First-principles data

* (10$\bar{1}$0) face of α-quartz SiO$_2$ carrying 7.6 vicinal silanol groups per nm², etch step (*O)3Si(OH) + HF(g) + H2O(g) → (*O)3SiF + H2O(g) + H2O(g) (HF replacing OH, with H2O as the proton's relay), cell area 1.31 nm²: transition-state theory on RPBE//r²SCAN+rVV10 (remark: r2SCAN+rVV10 missed its lab check on barriers; the saddle may be that of another motion) log10 of the rate constant in s⁻¹ for reaction from the adsorbed state at 25 °C -12.7, log10 of the rate constant in s⁻¹ for reaction from the adsorbed state at 250 °C -1.5, log10 of the rate constant in s⁻¹ for reaction from the adsorbed state at 600 °C 4.5